DFT results

transition-state theory on r2SCAN+rVV10 gives the reaction O-H* + MoO2(acac)2 → O-MoO2(acac)* + Hacac (MoO2(acac)2 = bis(acetylacetonato)dioxomolybdenum) at a full inhibitor layer of bis(dimethylamino)dimethylsilane (bound by SiMe2(NMe2)2 + H* → SiC4H12N* + C2H7N; 1.8 per nm²), less one molecule per cell, on amorphous Al2O3 surface bearing 7.2 OH groups per nm² (cell footprint 1.11 nm², gas pressure set to 10 Pa) (remark: not checked against measurements; one patch of a glass that a learned potential made; the slab has a lower form; with estimated vibrations) an EA (Arrhenius) for volatile product desorption at 250 °C of 0.79 eV, a log10 of the prefactor of desorption of the gaseous product in s⁻¹ at 250 °C of 17.9 and a decadic logarithm of the rate constant for release of the gaseous product from the surface in s⁻¹ at 250 °C of 10.3.
transition-state theory on HSE06-D3(BJ)//r2SCAN+rVV10 gives the reaction Ru(acac)(CO)2* + H2 → RuH(CO)2* + Hacac on amorphous Ta2O5 with 4.7 OH per nm², carrying the product of O-H* + Ru(acac)2(CO)2 → O-Ru(acac)(CO)2* + Hacac (cell footprint 1.27 nm², gas pressure set to 10 Pa) (remark: not checked against measurements; one patch of a glass that a learned potential made; the precursor's own reaction is doubtful; the reference surface relaxed to a lower form; the slab has a lower form) an EA (Arrhenius) for volatile product desorption at 250 °C of 0.63 eV and a decadic logarithm of the rate constant for release of the gaseous product from the surface in s⁻¹ at 250 °C of 12.0.
transition-state theory on rev-vdW-DF2//r2SCAN+rVV10 gives the reaction O-H* + Hf(OiPr)4 → O-Hf(OiPr)3* + iPrOH (Hf(OiPr)4 = tetraisopropoxohafnium) at a full inhibitor layer of (dimethylamino)trimethylsilane (bound by SiMe3(NMe2) + H* → SiC3H9* + C2H7N; 2.5 per nm²) on amorphous HfO2 with 6.7 OH per nm² (1.19 nm² cell, gas at 10 Pa) (remark: not checked against measurements; a surface atom is drawn up, over an unknown barrier; one patch of a glass that a learned potential made; with estimated vibrations) an EA (Arrhenius) for volatile product desorption at 250 °C of 0.46 eV and a decadic logarithm of the rate constant for release of the gaseous product from the surface in s⁻¹ at 250 °C of 13.0.
transition-state theory on HSE06-D3(BJ)//r2SCAN+rVV10 gives the reaction Si-H* + Hf(MeCp)2Me(OMe) → Si-Hf(MeCp)2(OMe)* + CH4 (Hf(MeCp)2Me(OMe) = methoxo(methyl)bis(methylcyclopentadienyl)hafnium) on 4H-SiC(0001):H (one Si–H bond per topmost Si) (cell footprint 0.98 nm², gas pressure set to 10 Pa) (remark: not checked against measurements; on the hexagonally stacked one of this polytype's two terraces) an EA (Arrhenius) for volatile product desorption at 250 °C of 0.09 eV and a decadic logarithm of the rate constant for release of the gaseous product from the surface in s⁻¹ at 250 °C of 12.8.
transition-state theory on optB88-vdW//r2SCAN+rVV10 predicts that the reaction Ru(dmpd)* + H2 → RuH* + Hdmpd on amorphous Si3N4 with 4.3 NH2 and 4.3 NH per nm², carrying the product of N-H* + Ru(dmpd)2 → N-Ru(dmpd)* + Hdmpd (1.16 nm² cell, gas at 10 Pa) (remark: not checked against measurements; its edge-sharing tetrahedra may be unusually reactive; one patch of a glass that a learned potential made; the precursor's own reaction is doubtful; the slab has a lower form) has an EA (Arrhenius) for volatile product desorption at 250 °C of 2.38 eV and a decadic logarithm of the rate constant for release of the gaseous product from the surface in s⁻¹ at 250 °C of -3.0.
transition-state theory on HSE06-D3(BJ)//r2SCAN+rVV10 predicts that the reaction Ru(chd)(CO)3 → Ru(chd)(CO)2* + CO (Ru(chd)(CO)3 = tricarbonyl(1,3-cyclohexadiene)ruthenium) on OH-terminated a-WO3 (4.1 OH/nm²) as a model for tungsten native oxide (cell footprint 1.46 nm², gas pressure set to 10 Pa) (remark: not checked against measurements; one patch of a glass that a learned potential made) has an EA (Arrhenius) for volatile product desorption at 250 °C of 0.19 eV and a decadic logarithm of the rate constant for release of the gaseous product from the surface in s⁻¹ at 250 °C of 11.9.
transition-state theory on HSE06-D3(BJ)//r2SCAN+rVV10 predicts that the reaction O-H* + HfCl4 → O-HfCl3* + HCl on hydroxylated rutile-type SnO2(110) with 4.7 μ1-OH and 4.7 μ2-OH per nm² (cell footprint 1.29 nm², gas pressure set to 10 Pa) (remark: not checked against measurements; sensitive to the slab's thickness) has an EA (Arrhenius) for volatile product desorption at 250 °C of 0.35 eV and a decadic logarithm of the rate constant for release of the gaseous product from the surface in s⁻¹ at 250 °C of 12.2.
transition-state theory on optB88-vdW//r2SCAN+rVV10 gives the reaction O-H* + MoO2Cl2 → O-MoO2Cl* + HCl on OH/H2O-terminated GaN(0001), with OH on 3/4 and H2O on 1/4 of the topmost Ga atoms (cell footprint 1.05 nm², gas pressure set to 10 Pa) (remark: not checked against measurements; other bonds change too; the polar slab has an unscreened field; the slab has a lower form) an EA (Arrhenius) for volatile product desorption at 250 °C of 0.32 eV and a decadic logarithm of the rate constant for release of the gaseous product from the surface in s⁻¹ at 250 °C of 12.5.
transition-state theory on optB88-vdW//r2SCAN+rVV10 predicts that the reaction C3H7O* + H2O → iPrOH + OH* at a full inhibitor layer of isopropanol (bound by iPrOH → C3H7O* + ½ H2; 3.8 per nm²) on bare Ru(0001) (1.57 nm² cell, gas at 10 Pa) (remark: r2SCAN+rVV10 missed its lab check on layers' densities and losses; a structure isn't fully relaxed) has an EA (Arrhenius) for volatile product desorption at 250 °C of 0.70 eV and a decadic logarithm of the rate constant for release of the gaseous product from the surface in s⁻¹ at 250 °C of 11.1.
transition-state theory on r2SCAN+rVV10 predicts that the reaction C3H9OSi* + H2 → C3H10OSi + H* at a full inhibitor layer of (dimethylamino)trimethylsilane (bound by SiMe3(NMe2) + H* → SiC3H9* + C2H7N; 2.5 per nm²) on disordered RuO2 layer on Ru(0001), with 3.8 OH per nm² (a model of ruthenium's native oxide) (1.57 nm² cell, gas at 10 Pa) (remark: this method missed its lab check on layers' densities and losses; one patch of a glass that a learned potential made; with estimated vibrations) has an EA (Arrhenius) for volatile product desorption at 250 °C of 1.41 eV, a log10 of the prefactor of desorption of the gaseous product in s⁻¹ at 250 °C of 18.4 and a decadic logarithm of the rate constant for release of the gaseous product from the surface in s⁻¹ at 250 °C of 4.9.
transition-state theory on rev-vdW-DF2//r2SCAN+rVV10 gives the reaction O-H* + MoO2(acac)2 → O-MoO2(acac)* + Hacac (MoO2(acac)2 = bis(acetylacetonato)dioxomolybdenum) on m-ZrO2(-111) hydroxylated with 4.5 bridging OH nm⁻² (cell footprint 1.33 nm², gas pressure set to 10 Pa) (remark: not checked against measurements; with estimated vibrations) an EA (Arrhenius) for volatile product desorption at 250 °C of 0.68 eV and a decadic logarithm of the rate constant for release of the gaseous product from the surface in s⁻¹ at 250 °C of 10.5.
transition-state theory on HSE06-D3(BJ)//r2SCAN+rVV10 predicts that the reaction [C6H6N]* + HfCl4 → Cl* + [C6H6N]HfCl3 at a full inhibitor layer of aniline (bound by aniline + OH* → C6H6N* + H2O; 3.3 per nm²) on hydroxylated hexagonal La2O3(0001) slab with a surface OH concentration of 10.0 nm⁻² (cell footprint 1.20 nm², gas pressure set to 10 Pa) (remark: not checked against measurements; in the adsorbed product the ligand only bridges to the surface; other bonds change too; the slab has a lower form; the surface has many forms, and lower ones may exist; with estimated vibrations) has an EA (Arrhenius) for volatile product desorption at 250 °C of 1.66 eV and a decadic logarithm of the rate constant for release of the gaseous product from the surface in s⁻¹ at 250 °C of 4.7.
transition-state theory on optB88-vdW//r2SCAN+rVV10 gives the reaction [C4H9S]* + GaMe3 → Me* + [C4H9S]GaMe2 (GaMe3 = trimethylgallium) at a full inhibitor layer of butanethiol (bound by BuSH → C4H9S* + ½ H2; 5.6 per nm²), less one molecule per cell, on bare TiN(100) (1.78 nm² cell, gas at 10 Pa) (remark: not checked against measurements; in the adsorbed product the ligand only bridges to the surface; the reference layer relaxed to a lower form; the separated products may be too high; with estimated vibrations) an EA (Arrhenius) for volatile product desorption at 250 °C of 1.51 eV and a decadic logarithm of the rate constant for release of the gaseous product from the surface in s⁻¹ at 250 °C of 5.9.
transition-state theory on optB88-vdW//r2SCAN+rVV10 predicts that the reaction C4H4N* + H2 → pyrrole + H* at a full inhibitor layer of pyrrole (bound by pyrrole → C4H4N* + ½ H2; 4.7 per nm²) on clean W(110) (cell footprint 1.48 nm², gas pressure set to 10 Pa) (remark: r2SCAN+rVV10 missed its lab check on layers' densities and losses) has an EA (Arrhenius) for volatile product desorption at 250 °C of 1.07 eV and a decadic logarithm of the rate constant for release of the gaseous product from the surface in s⁻¹ at 250 °C of 8.6.
transition-state theory on rev-vdW-DF2//r2SCAN+rVV10 gives the reaction C6H9* + H2O → hexyne + OH* at a full inhibitor layer of 3-hexyne (bound by hexyne → C6H9* + ½ H2; 3.4 per nm²) on bare Co(0001) (1.47 nm² cell, gas at 10 Pa) (remark: r2SCAN+rVV10 missed its lab check on layers' densities and losses) an EA (Arrhenius) for volatile product desorption at 250 °C of 1.22 eV and a decadic logarithm of the rate constant for release of the gaseous product from the surface in s⁻¹ at 250 °C of 8.9.
transition-state theory on HSE06-D3(BJ)//r2SCAN+rVV10 gives the reaction C6H6N* + H2 → aniline + H* at a full inhibitor layer of aniline (bound by aniline → C6H6N* + H*; 1.4 per nm²) on dried amorphous SiO2 surface exposing strained Si sites (free OH density 1.4 nm⁻²) (cell footprint 1.45 nm², gas pressure set to 10 Pa) (remark: r2SCAN+rVV10 missed its lab check on layers' densities and losses; one patch of a glass that a learned potential made; the slab has a lower form) an EA (Arrhenius) for volatile product desorption at 250 °C of 0.52 eV and a decadic logarithm of the rate constant for release of the gaseous product from the surface in s⁻¹ at 250 °C of 11.0.